PBEsol+D3(BJ) gives Sn₃SiSe₅O₃ (C2) (remark: doubtful: it includes the strain energy of another functional's geometry) a mixing enthalpy with respect to C222 Sn₃SiO₈ and C222 Sn₃SiSe₈ of 305.4 meV/atom.